Simulation summary

Crystal & Symmetry & Case & Theory & Remark & EA [eV] \\
\hline
LiGaGe & P63mc & (11-20) surface, 10.5 Å film & LDA & - & 4.19 \\
hexagonal C2 Si1 Zr1 & P63mc, hexagonal & (11-20) face, 5.0 Å film & GGA-PBEsol & - & 3.69 \\
monoclinic Ge2 S1 Sn1 Te2 & Cm, monoclinic & (010) face, 6.3 Å film & HSE06@PBE & - & 4.03 \\
monoclinic ordered MoS0.5Se1.5 & P21/m, monoclinic & 2D sheet, 1 layer & vdW-DF & doubtful & 3.88 \\